DFT results

monoclinic Mn2TiO6 (C2/m, #12) | r2SCAN+U+rVV10 | number of electrons in occupied 3d states per Mn atom: 4.8 | occupied Mn 3d band center relative to the valence band maximum: -3.75 eV | number of electrons in occupied 3d states per Ti atom: 1.9 | occupied Ti 3d band center relative to the valence band maximum: -3.40 eV | number of electrons in occupied 2p states per O atom: 4.8 | occupied O 2p band center relative to the valence band maximum: -2.66 eV
CaFe4Ga8 (I4/mmm) | DFT-r2SCAN | saturation magnetic polarisation J_s: 0.53 T | spin polarization of the density of states at the Fermi level: -39 %
monoclinic NbNiB (C2/m, #12) | DFT-r2SCAN | formation enthalpy: -0.60 eV per atom
trigonal ScZrAu2Zn2 (P-3m1, #164) | DFT-r2SCAN | Zr quadrupolar coupling constant C_Q (absolute value): 7.16 MHz | position of the highest-frequency peak in the zirconium NQR spectrum: 2.15 MHz | V_zz at the Zn nucleus: 9.48 ×10²¹ V/m² | asymmetry parameter of the electric field gradient at Zn: 0.00 | Zn quadrupolar coupling constant C_Q (absolute value): 28.0 MHz | position of the highest-frequency peak in the zinc NQR spectrum: 8.39 MHz
tetragonal Na2NpTiO6 (P4mm, #99) | r2SCAN shifted to the HSE06 gap | long-wavelength index of refraction: 2.09 | clamped-ion dielectric permittivity ε(∞): 4.36 | refractive index at 589 nm: 2.16 | birefringence in the long-wavelength limit: 0.002 | birefringence at 589 nm: 0.001 | Abbe no.: 20
cubic RuIn4 (Im-3m, #229) | DFT-r2SCAN | number of electrons in occupied 4d states per Ru atom: 7.5 | DOS-weighted average of E − E_F over occupied Ru 4d states: -2.76 eV | number of electrons in occupied 5s states per In atom: 1.1 | DOS-weighted average of E − E_F over occupied In 5s states: -6.11 eV | number of electrons in occupied 5p states per In atom: 1.9 | DOS-weighted average of E − E_F over occupied In 5p states: -3.54 eV
monoclinic Tl3BiI4Br2 (C2, #5) | r2SCAN shifted to the HSE06 gap + spin-orbit coupling | calculated offset of the absorption onset above the band gap: 0.13 eV | E_onset (direct absorption, α = 10/μm): 2.34 eV | absorption coefficient at 589 nm from direct transitions: 2.6 per μm | η_max of an ideal 0.5 μm thick solar cell (direct transitions only): 23.1 %
monoclinic Sc8As4Se3 (C2/m, #12) | DFT-r2SCAN | G: 53.7 GPa | elastic modulus (E): 132 GPa | transverse contraction ratio: 0.23 | density: 4.65 g/cc | inverse volume compressibility: 81.7 GPa | universal anisotropy factor A_U: 0.45
SO2ClF (Pca21) | r2SCAN+rVV10 shifted to the HSE06 gap | long-wavelength index of refraction: 1.58 | clamped-ion dielectric permittivity ε(∞): 2.51 | refractive index at 589 nm: 1.60 | birefringence in the long-wavelength limit: 0.088 | birefringence at 589 nm: 0.094 | Abbe no.: 59
tetragonal Ta2MoGa (P4/mmm, #123) | DFT-r2SCAN | lightness in the CIE L*a*b* color space: 78 | colour parameter a*: 2 | CIELAB b* (+ yellow, − blue): -1 | C*_ab: 2
Sc4AsPS2 (P2/m) | DFT-r2SCAN | real part of the dielectric constant at a wavelength of 633 nm: 5.1 | imaginary part of the dielectric function at 633 nm: 4.7
CaLa4Y3Te8 (R-3m) | r2SCAN+rVV10 | ε″ (interband, 3 eV): 1.9 | ε″ (interband, 5 eV): 9.7
monoclinic AsPSe4 (C2/c, #15) | r2SCAN+rVV10 | nearest-neighbour P–Se distance: 2.19 angstrom | nearest-neighbour As–Se distance: 2.47 angstrom
trigonal YAgP2S6 (P-31c, #163) | r2SCAN+rVV10 | ratio of bulk modulus to shear modulus: 1.89 | longitudinal sound velocity v_L: 3.78 km/s | shear wave velocity: 2.11 km/s | average elastic wave velocity v_m: 2.35 km/s | Debye temperature θ_D: 248 K | amorphous limit of the lattice thermal conductivity: 0.56 W m-1 K-1
Sn5BiSb4 (I4/mmm) | r2SCAN+rVV10 | number of electrons in occupied 5s states per Sn atom: 1.6 | DOS-weighted average of E − E_F over occupied Sn 5s states: -6.87 eV | number of electrons in occupied 5p states per Sn atom: 2.3 | DOS-weighted average of E − E_F over occupied Sn 5p states: -3.40 eV | number of electrons in occupied 6s states per Bi atom: 1.7 | DOS-weighted average of E − E_F over occupied Bi 6s states: -10.94 eV
Mg5Pd6Pt (Immm) | DFT-r2SCAN | cell volume per atom: 15.5 Å^3/atom
orthorhombic K2SrCdSb2 (Pmc21, #26) | r2SCAN+rVV10 | calculated E_g: 0.71 eV
hexagonal In (P63/mmc, #194) | DFT-r2SCAN | d_NN(In–In): 3.32 angstrom
tetragonal La2AgCuO2S2 (P-4m2, #115) | DFT-r2SCAN | electron DOS effective mass: 0.41 m0 | N_c at 300 K: 6.5e+18 cm^-3 | energy separation to the next conduction band: 0.60 eV | hole mass: 1.1 m0 | hole density-of-states effective mass: 2.1 m0 | N_V (300 K): 7.8e+19 cm^-3
monoclinic Ba8Ag2Zn (C2/m, #12) | DFT-r2SCAN | single-crystal elastic constant C46: 1.5 GPa
tetragonal Sr2MnCrO6 (P4/mmm, #123) | r2SCAN+U | G: 115 GPa | elastic modulus (E): 286 GPa | transverse contraction ratio: 0.25 | density: 5.68 g/cc | inverse volume compressibility: 188 GPa | universal anisotropy factor A_U: 0.16
orthorhombic TiVCo (Amm2, #38) | DFT-r2SCAN | ⟨q_Bader⟩(Ti): 1.23 e | ⟨q_Bader⟩(V): 0.03 e | ⟨q_Bader⟩(Co): -1.26 e
monoclinic C14H8ClCuN5O4 (Cc, #9) | DFT-HSE06 | largest magnitude of the magnetisation integrated over one Cu-centred atomic sphere: 0.74 μ_B
tetragonal Ba5Er8Zn4O21 (I4/m, #87) | DFT-r2SCAN | electron DOS effective mass: 3.3 m0 | N_c at 300 K: 1.5e+20 cm^-3 | energy separation to the next conduction band: 0.22 eV | hole mass: 1.5 m0 | hole density-of-states effective mass: 2.2 m0 | N_V (300 K): 8e+19 cm^-3
C5H6MnN2O6 (P21/c) | r2SCAN+U+rVV10 | V_zz at the Mn nucleus: 3.52 ×10²¹ V/m² | asymmetry parameter of the electric field gradient at Mn: 0.47 | Mn quadrupolar coupling constant C_Q (absolute value): 28.0 MHz | position of the highest-frequency peak in the manganese NQR spectrum: 8.09 MHz
tetragonal Hf3Pd12Cu (P4/mmm, #123) | DFT-r2SCAN | nearest-neighbour Hf–Pd distance: 2.74 angstrom | nearest-neighbour Pd–Cu distance: 2.76 angstrom | d_NN(Pd–Pd): 2.76 angstrom
rhombohedral La2Ru2Zn15 (R-3m, #166) | DFT-r2SCAN (remark: metallic, and in good metals electrons carry most of the heat) | ratio of bulk modulus to shear modulus: 1.89 | longitudinal sound velocity v_L: 4.58 km/s | shear wave velocity: 2.55 km/s | average elastic wave velocity v_m: 2.84 km/s | Debye temperature θ_D: 335 K | amorphous limit of the lattice thermal conductivity: 0.85 W m-1 K-1
orthorhombic BiMg2VO6 (Pnma, #62) | DFT-r2SCAN | ⟨V_Bader⟩(Bi): 21.1 Å^3 | ⟨V_Bader⟩(Mg): 5.0 Å^3 | ⟨V_Bader⟩(V): 7.4 Å^3 | ⟨V_Bader⟩(O): 15.6 Å^3
Y3Pt4Al4 (Immm) | DFT-r2SCAN | lightness in the CIE L*a*b* color space: 78 | colour parameter a*: 5 | CIELAB b* (+ yellow, − blue): 6 | C*_ab: 7
SmAg2Si2 (I4/mmm) | DFT-r2SCAN | ⟨V_Bader⟩(Sm): 18.9 Å^3 | ⟨V_Bader⟩(Ag): 18.9 Å^3 | ⟨V_Bader⟩(Si): 18.5 Å^3
cubic Fe2IrAl (F-43m, #216) | DFT-r2SCAN | reflectance dip wavelength: 430 nm | dip reflectance: 44 %
rhombohedral Fe3In2S2 (R-3m, #166) | DFT-r2SCAN (remark: metallic, and in good metals electrons carry most of the heat) | ratio of bulk modulus to shear modulus: 1.38 | longitudinal sound velocity v_L: 4.22 km/s | shear wave velocity: 2.56 km/s | average elastic wave velocity v_m: 2.83 km/s | Debye temperature θ_D: 327 K | amorphous limit of the lattice thermal conductivity: 0.78 W m-1 K-1